Ag1 Tc2 Zr3 (P4/mmm) by r2SCAN+rVV10 → D_calc 8.67 g cm⁻³, E_hull (compound itself excluded from the hull) -36 meV atom⁻¹, cohesive energy (E_coh) 6.08 eV per atom, Fermi-level density of states 0.61 per eV per atom
Ba3 S7 Ta2 (I4/mmm) by r2SCAN+rVV10 → D_calc 5.66 g cm⁻³, E_hull (compound itself excluded from the hull) 30 meV atom⁻¹, cohesive energy (E_coh) 5.60 eV per atom, Fermi-level density of states 0.20 per eV per atom